First-principles data

Calculations on Mn₃GaN (manganese gallium nitride) in Pm3̄m with PBE yield a DOS near E_F (about ±0.2 eV) of 0.729 states/eV per atom, a DOS spin polarization near E_F of -29.98 % and a largest on-site spin moment of 1.048 Bohr magnetons. Experiment gives it an ordered moment of 2.34 μB (cubic, for Mn, 4.2 K).
With PBE, we obtain for ZrSi₃C₂Ge₂ in R3m (P = 10 GPa) (remark: doubtful) a DOS near E_F (about ±0.2 eV) of 0.351 states/eV per atom.
With LDA, we obtain for K₄CuCrS₄ (potassium copper chromium sulfide) in I222 (under biaxial strain of -1% in the (001) plane) a DOS near E_F (about ±0.2 eV) of 0.446 states/eV per atom, a DOS spin polarization near E_F of 100 %, a largest on-site spin moment of 2.936 Bohr magnetons, an E(ε) − E(0) of 0.699 meV atom⁻¹ and a mean in-plane stress (negative in compression) of -0.580 GPa.
With LDA, we obtain for ordered ZnS₀.₅Se₀.₅ in Amm2 (lattice fixed to that of Sn₂SSe) (remark: doubtful) a DOS near E_F (about ±0.2 eV) of 0.036 states/eV per atom.
With PBE, we obtain for Mo₂N (molybdenum nitride) in P3̄m1 a DOS near E_F (about ±0.2 eV) of 0.742 states/eV per atom and a Fermi velocity averaged over the Fermi surface of 4.453 10⁵ m/s.
Calculations on B2 AlRh in Pm-3m with PBE yield a DOS near E_F (about ±0.2 eV) of 0.286 states/eV per atom and a Fermi velocity averaged over the Fermi surface of 5.497 10⁵ m/s.
Calculations on Be2Ir4GaAl in R-3m (-1.6% biaxial strain in the (0001) plane) with r2SCAN yield a DOS near E_F (about ±0.2 eV) of 0.217 states/eV per atom, an E(ε) − E(0) of 8.959 meV atom⁻¹ and a mean in-plane stress (negative in compression) of -7.153 GPa.
Calculations on α-SnO in P4/nmm (-1.6% biaxial strain in the (100) plane) with LDA (VWN) yield a DOS near E_F (about ±0.2 eV) of 0.037 states/eV per atom.
Calculations on TaW₂N₃ (tantalum tungsten nitride) in Cm with PBE yield a DOS near E_F (about ±0.2 eV) of 0.437 states/eV per atom.
Calculations on TaSi (tantalum silicide) in Pnma with LDA yield a DOS near E_F (about ±0.2 eV) of 0.540 states/eV per atom.
With PBE, we obtain for Pb₂CGe in P3m1 (remark: doubtful) a DOS near E_F (about ±0.2 eV) of 0.374 states/eV per atom and a Fermi velocity averaged over the Fermi surface of 4.048 10⁵ m/s.
Calculations on GePb₂C₂ in R3m (P = 1.5 GPa) with rVV10 yield a DOS near E_F (about ±0.2 eV) of 0.358 states/eV per atom.